DFT results

CoNi3Ag2 (P2/m) / AM05 / magnetization M 0.55 μB/atom
Ga1 Pt1 Zn1 (P-62m) / PET-OMat-S (machine-learned potential) / B0 119 GPa
InCu2Sn4 (R-3m) / hybrid DFT (HSE06) / calculated band gap 0.00 eV
Ir2 Sc1 Ti1 (Cmmm) / MACE-MPA-0 (machine-learned potential) (remark: doubtful: it relaxed to a cell whose proportions differ from the given one's by over 8%; without LO-TO splitting) / maximum zone-center phonon frequency (no LO-TO splitting) 266 1/cm
Ag1 Ca1 Y1 Zn1 (F-43m) / DFT (r2SCAN) / intrinsic resistivity at 300 K 21.0 μΩ-cm
Al2 Hf1 (P6/mmm) / BLYP / volume 18.5 Å³ per atom
ordered Na2S0.5Se0.5 (R-3m) / RS-DDH / calculated Eg (direct) 3.905 eV
ordered MgP0.5As1.5 (Cmc2_1) / MS-PBEl / volume 24.9 Å³ per atom
Ag2ZrCl6 (R-3), +2% biaxial strain in the (0001) plane / r²SCAN+D3(BJ) / unit-cell parameter a 6.717 angstrom / length of lattice vector c 17.23 angstrom / theoretical density 3.847 g/cm³ / mean distance to the closest neighbouring atom 2.505 angstrom / shortest Zr–neighbor distance in the first coordination shell 2.478 angstrom / longest Zr–X distance (X = first-shell neighbor) 2.478 angstrom
wurtzite ZnSe (P6_3mc) / Stillinger-Weber (force field) / ΔE relative to the ZB phase 0.00 meV per atom
Ag4 O3 S3 (P1), +1% (100) biaxial strain / DFT (PBEsol) / volume 16.2 Å³ per atom
As1 Ti1 (P-6m2) / hybrid DFT (HSE06) / lowest optical-branch frequency at the BZ center (negative for an imaginary mode) 254.2 1/cm